Computed values

Ta3Be2SiC (Fd-3m), no spin
functional: r²SCAN
mean atomic volume: 12.7 Å3/atom

TiMo (Pm-3m)
functional: r²SCAN
mean atomic volume: 15.7 Å3/atom